{"compound": "(100)-oriented Sr3SeTe2 surface", "space_group": "Immm, no. 71", "system": "9.1 Å thick film", "method": "HSEsol", "CBM depth below vacuum [eV]": 2.20}
{"compound": "(010)-oriented ZnCdMgSe3 surface", "space_group": "Imm2, no. 44", "system": "6.2 Å thick film", "method": "GGA-PBEsol", "CBM depth below vacuum [eV]": 3.83}
{"compound": "(10-10)-oriented InSbTe2 surface", "space_group": "R-3m, no. 166", "system": "7.7 Å thick film", "method": "WC", "CBM depth below vacuum [eV]": 3.98}
{"compound": "(010)-oriented Ga3InN3As surface", "space_group": "Cm, no. 8", "system": "3.5 Å thick film", "method": "GGA-PBEsol", "CBM depth below vacuum [eV]": 3.46}
{"compound": "(11-20)-oriented TiCdTeO6 surface", "space_group": "P312, no. 149", "system": "7.7 Å thick film", "method": "r²SCAN", "CBM depth below vacuum [eV]": 5.32}
{"compound": "Al5P4Sb", "space_group": "I-4", "system": "(100) surface, 4.4 Å film", "method": "r²SCAN", "CBM depth below vacuum [eV]": 4.94}
{"compound": "(100)-oriented Ca4SrS5 surface", "space_group": "C2/m, no. 12", "system": "17.5 Å thick film", "method": "GGA-PBEsol", "CBM depth below vacuum [eV]": 2.98}
{"compound": "LaCoN3", "space_group": "P-1", "system": "(100) surface, 16.2 Å film", "method": "BLYP", "CBM depth below vacuum [eV]": 2.05}
{"compound": "(100)-oriented ZnMg2O3 surface", "space_group": "Cmc21, no. 36", "system": "14.7 Å thick film", "method": "r²SCAN", "CBM depth below vacuum [eV]": 2.54}
{"compound": "Cd4HgSe5", "space_group": "I-4m2", "system": "(100) surface, 8.6 Å film", "method": "GGA-PBEsol", "CBM depth below vacuum [eV]": 4.48}
{"compound": "(11-20)-oriented BiCoRbCl6 surface", "space_group": "P312, no. 149", "system": "10.0 Å thick film", "method": "HISS", "CBM depth below vacuum [eV]": 3.33}
{"compound": "(100)-oriented SnPtS surface", "space_group": "Pca21, no. 29", "system": "15.3 Å thick film", "method": "HSE12", "CBM depth below vacuum [eV]": 4.43}
{"compound": "InNa4Br5", "system": "slab model of the (100) surface, film thickness ~14 Å, {310}-oriented with respect to the parent cubic axes, Ag in place of the outermost Na", "method": "GGA-PBEsol", "CBM depth below vacuum [eV]": 3.47}
{"compound": "(100)-oriented AlInN2 surface", "space_group": "Pna21, no. 33", "system": "8.6 Å thick film", "method": "DFT-LDA", "CBM depth below vacuum [eV]": 4.55}
{"compound": "(100)-oriented AuLiS2 surface", "space_group": "C2/m, no. 12", "system": "16.8 Å thick film", "method": "GGA-PBEsol", "CBM depth below vacuum [eV]": 5.60}
{"compound": "(11-20)-oriented Ca4N2BrI surface", "space_group": "R-3m, no. 166", "system": "9.3 Å thick film", "method": "r²SCAN", "CBM depth below vacuum [eV]": 1.91}